DFT results

monoclinic HfO2 (P21/c), Os on Hf's site, charge -1, spin 1/2, about C1 symmetry, nucleus: Os with 6 O at 2.01 to 2.21 Å, part of the defect and with the most spin | HSE06 hybrid DFT | net spin within the atom's Voronoi cell 0.820 electrons | PAW-sphere s spin population of the atom 0.047 electrons | p-orbital spin population in the atom's PAW sphere 0.006 electrons | atomic d spin population ρ_d (PAW sphere) 0.797 electrons | N_f↑ − N_f↓ in the atom's PAW sphere -0.003 electrons
4H-SiC, carbon-on-silicon antisite defect paired with a substitutional scandium impurity at the silicon site, 4H polytype, charge 0, spin 1/2, on the hexagonal site of Si and the quasi-cubic site of Si, about Cs symmetry, nucleus: Si with 4 C at 1.87 to 1.89 Å, 1.87 Å from the atom with the most spin | DD-PBE0 on HSE06 geometries | net spin within the atom's Voronoi cell 0.008 electrons